## HfNb2Mo(112) surface [#71]
r²SCAN results
workfunction: 4.48 eV

## TiAu4(110) surface [#87]
r²SCAN results
workfunction: 4.98 eV

## RuSn(100) surface [#198]
r²SCAN results
workfunction: 4.50 eV

## ZrTa2B6(11-21) surface [#191]
r²SCAN results
workfunction: 4.30 eV

## BaRh5As3(001) surface [#63]
r²SCAN results
workfunction: 2.81 eV

## NdRhIn2(130) surface [#63]
PBEsol results
workfunction: 3.89 eV

## TmTiGe [P4/nmm], (001) surface
r²SCAN results
workfunction: 2.80 eV

## Mn5Co2(01-12) surface [#166]
r²SCAN results
workfunction: 3.80 eV